Simulation summary

With DFT-HSE06, we obtain for Mg_Al in a-O-Al (40 at.% Al, balance O) (remark: this method failed its lab check; a learned potential made the glass; the carrier often lies away from the defect) a standard deviation over sites of the transition level above valence band (0/-1) of 0.27 eV.
With r²SCAN+rVV10, we obtain for a-Si0.55Ge0.45O2 (remark: a learned potential made the glass; the cells have voids) a mean Born charge (Ge) of 3.19 e, a mean Born charge (O) of -1.63 e and a mean Born charge (Si) of 3.28 e.
With r²SCAN+rVV10, we obtain for a-Si0.3N0.14O0.1H0.46 (ρ = 1.978 g/cm³) (remark: a learned potential made the glass) a harmonic heat capacity (100 K) of 0.315 J/(g K), a harmonic heat capacity (150 K) of 0.485 J/(g K), a harmonic heat capacity (200 K) of 0.644 J/(g K), a harmonic heat capacity (250 K) of 0.795 J/(g K), a harmonic heat capacity (300 K) of 0.931 J/(g K) and a harmonic heat capacity (400 K) of 1.15 J/(g K).
Calculations on amorphous In66Sn20Mg14 oxide with r²SCAN+rVV10 (remark: a learned potential made the glass) yield a density of 6.52 g/cm³.